Computed values

r2SCAN+rVV10 gives a phosphorus-for-germanium substitution (P(Ge)) (site 3 of 6) in tetragonal SnGe5 [P-4m2, #115] (1 in 20) a N(E) within ~0.4 eV of E_F of 0.152 states/eV per atom.
PBEsol+U gives a lanthanum-for-calcium substitution (La(Ca)) in rhombohedral Zn3RuCa2 [R-3m, #166] (1 in 8) a N(E) within ~0.4 eV of E_F of 0.540 states/eV per atom.
v2-sregTM gives neutral antisite magnesium on the aluminum sublattice (Mg(Al)) in tetragonal AlRh2Mg [P4/mmm, #123] (32-atom cell) a N(E) within ~0.4 eV of E_F of 0.340 states/eV per atom.
DFT-r2SCAN gives a bismuth-for-hafnium substitution (Bi(Hf)) in rhombohedral Ti3HfC3N [R3m, #160] (1 in 4) a N(E) within ~0.4 eV of E_F of 0.162 states/eV per atom.
MS0 predicts that hexagonal Zr5Ge3N [P63/mcm, #193] has a N(E) within ~0.4 eV of E_F of 0.437 states/eV per atom.
DFT-HSE06 predicts that cubic Ni5AuSe8 [F-43m, #216] has a N(E) within ~0.4 eV of E_F of 0.445 states/eV per atom.
r2SCAN+SOC predicts that tetragonal GaSc5Te4 [I4/m, #87] has a N(E) within ~0.4 eV of E_F of 0.498 states/eV per atom.
rev-vdW-DF2 gives a neutral Pt vacancy (12-fold site) in Sc2Pt3CuSi4 [P-4m2] (40-atom cell) a N(E) within ~0.4 eV of E_F of 0.442 states/eV per atom.
DFT-PBEsol gives monoclinic SnAlCo4Mn2 [C2/m, #12] a N(E) within ~0.4 eV of E_F of 0.550 states/eV per atom, a spin polarisation near the Fermi level of 58.30 % and a largest local spin magnetic moment μ_spin of 2.833 μB.
DFT-PBEsol gives rhombohedral ordered Sn0.125Ge0.75Si0.125 [R3m, #160] a N(E) within ~0.4 eV of E_F of 0.059 states/eV per atom.
DFT-r2SCAN predicts that P substituting for S (site 3 of 4) in W2MoVS8 [Imm2] (1 in 16) has a N(E) within ~0.4 eV of E_F of 0.390 states/eV per atom.
r2SCAN+D3(BJ) gives an oxygen-for-carbon substitution (O(C)) in beta-Mn-type Al2Mo3C (1 in 4) a N(E) within ~0.4 eV of E_F of 0.639 states/eV per atom.
HSEsol gives a neutral vacancy on the indium sublattice (V(In)) in cubic InPt4Ba [F-43m, #216] (24-atom cell) a N(E) within ~0.4 eV of E_F of 0.318 states/eV per atom.
MS-PBEl predicts that Nb substituting for Hf in Be2Hf [P6/mmm] (1 in 12) has a N(E) within ~0.4 eV of E_F of 0.532 states/eV per atom.
DFT-PBEsol predicts that monoclinic Ga5Mo [C2/c, #15] has a N(E) within ~0.4 eV of E_F of 0.271 states/eV per atom.
OFR2 gives hexagonal WTaS2Te2 [P-6m2, #187] (remark: doubtful: a reported test of magnetic order or of stability may not show what is said of it) a N(E) within ~0.4 eV of E_F of 0.642 states/eV per atom.
r2SCAN+D3(BJ) predicts that a tin-for-indium substitution (Sn(In)) (14-fold site) in rhombohedral In3MgCa4 [R-3m, #166] (1 in 12) has a N(E) within ~0.4 eV of E_F of 0.423 states/eV per atom.
r2SCAN+rVV10 predicts that Sb substituting for As (site 3 of 3) in Sr2PdNi3As4 [P-4m2] (12.5% Sb) has a N(E) within ~0.4 eV of E_F of 0.559 states/eV per atom.
DFT (LDA) gives a neutral vacancy on the nickel sublattice (V(Ni)) (10-fold site) in tetragonal GaNi7P2 [I4/mmm, #139] (50-atom cell) a N(E) within ~0.4 eV of E_F of 0.552 states/eV per atom.
SCAN predicts that a cobalt-for-iridium substitution (Co(Ir)) in cubic Sn2Ir [Fm-3m, #225] (1 in 8) has a N(E) within ~0.4 eV of E_F of 0.439 states/eV per atom.
DFT-HSE06 gives a neutral vacancy on the aluminum sublattice (V(Al)) in orthorhombic Al2In2NAs3 [Amm2, #38] (32-atom cell) a N(E) within ~0.4 eV of E_F of 0.219 states/eV per atom.
DFT-PBEsol gives a manganese-for-magnesium substitution (Mn(Mg)) (next to 4 Mg and 12 Zn) in trigonal Zn8IrMg3 [P3m1, #156] (1 in 9) a N(E) within ~0.4 eV of E_F of 0.260 states/eV per atom, a spin polarisation near the Fermi level of -21.83 %, a total spin magnetic moment of the cell of 2.09 μB and a largest local spin magnetic moment μ_spin of 3.244 μB.
DFT-PBEsol predicts that an antimony-for-phosphorus substitution (Sb(P)) in orthorhombic RhTaP [Pnma, #62] (1 in 8) has a N(E) within ~0.4 eV of E_F of 0.536 states/eV per atom.
r2SCAN+rVV10 predicts that a neutral Co vacancy in SrCo2GeN [Cmcm] (30-atom cell) (remark: doubtful: the cells may be in different spin or electronic states, so their differences needn't come from the stated change) has a N(E) within ~0.4 eV of E_F of 0.475 states/eV per atom, a spin polarisation near the Fermi level of 3.13 %, a total spin magnetic moment of the cell of 1.845 μB and a largest local spin magnetic moment μ_spin of 1.292 μB.
DFT-PBEsol predicts that orthorhombic Zn2Ag2Ba [Fmmm, #69] has a N(E) within ~0.4 eV of E_F of 0.494 states/eV per atom.
DFT-r2SCAN predicts that Sc substituting for Y in Y3Rh2NiIn3 [P31m] (1 in 9) has a N(E) within ~0.4 eV of E_F of 0.615 states/eV per atom.
DFT-PBEsol predicts that a neutral vacancy on the strontium sublattice (V(Sr)) (11-fold site) in hexagonal Bi2PtSr6 [P-62m, #189] (27-atom cell) has a N(E) within ~0.4 eV of E_F of 0.637 states/eV per atom.
optPBE-vdW predicts that the neutral xenon interstitial (Xe(i)) in rhombohedral Cr2MnGeSe6 [R3, #146] (30-atom cell) has a N(E) within ~0.4 eV of E_F of 0.458 states/eV per atom, a spin polarisation near the Fermi level of 22.32 %, a total spin magnetic moment of the cell of 28.29 μB and a largest local spin magnetic moment μ_spin of 3.919 μB.
TM predicts that orthorhombic Au2Co3Ru4 [Fmm2, #42] (remark: not the ground state) has a N(E) within ~0.4 eV of E_F of 1.108 states/eV per atom, a spin polarisation near the Fermi level of -3.91 % and a largest local spin magnetic moment μ_spin of 1.719 μB.
r2SCAN+D4 predicts that cubic ordered Sr3Al0.5Ga0.5O [Fm-3m, #225] has a N(E) within ~0.4 eV of E_F of 0.663 states/eV per atom.
DFT-PBEsol gives a sulfur-for-nitrogen substitution (S(N)) in trigonal TiHfN [P3m1, #156] (1 in 9) a N(E) within ~0.4 eV of E_F of 0.701 states/eV per atom.
DFT-r2SCAN predicts that MoAl4 [Cm] has a N(E) within ~0.4 eV of E_F of 0.338 states/eV per atom.